Within r2SCAN, B-ditantalum pentoxide in C2/c, monoclinic is found to have a ΔH_f of -3.09 eV per atom. As measured, Ta2O5 (phase not stated) has a formation enthalpy of -2090 kJ/mol (298 K).
tetragonal Rb₂NaYF₆ in I4/m, tetragonal was studied in r2SCAN+rVV10, where its ΔH_f equals -3.62 eV per atom.
Within r2SCAN+U, tetragonal Sr₄Fe₄O₁₁ in I4/mmm, tetragonal is found to have a ΔH_f of -2.32 eV per atom.
Within r2SCAN, BaCu2ZrSe4 in P2/c is found to have a ΔH_f of -1.23 eV per atom.
Within PBE, triclinic LiTa₂W₂B₅ in P1̄, triclinic is found to have a ΔH_f of -0.47 eV per atom.
tetragonal U₄FeSi₃ in I4/mcm, tetragonal was studied in r2SCAN, where its ΔH_f equals -0.15 eV per atom.
Within r2SCAN+rVV10, β-silver orthomolybdate is found to have a ΔH_f of -1.32 eV per atom. When Ag2MoO4 (Fd-3m) is measured, the formation enthalpy is -200.5 kcal/mol, or -1.242 eV/atom (298 K).
hexagonal TlZrSe₂ in P6₃/mmc, hexagonal was studied in r2SCAN, where its ΔH_f equals -1.18 eV per atom.
cubic Hf₈Fe₄B in Fd3̄m, cubic was studied in r2SCAN, where its ΔH_f equals -0.09 eV per atom.
hexagonal Co₃Ni in P6₃/mmc, hexagonal was studied in r2SCAN, where its ΔH_f equals -0.02 eV per atom.
tetragonal Li₅Mn₂N₄ in P4̄2m, tetragonal was studied in r2SCAN, where its ΔH_f equals -0.56 eV per atom.
orthorhombic CoAsP₂ in Imm2, orthorhombic was studied in r2SCAN+rVV10, where its ΔH_f equals -0.42 eV per atom.